HSE06 gives MgInF5 (C2/c) a computed band gap E$_g$ of 7.07 eV.

r2SCAN predicts that monoclinic Y$_4$Ge (P2$_1$/c) (remark: the magnetic order is undecided) has a largest site-resolved magnetic moment of 0.40 μ_B, a saturation magnetization of 0.14 T and an absolute DOS spin polarization at E$_F$ of 5 %.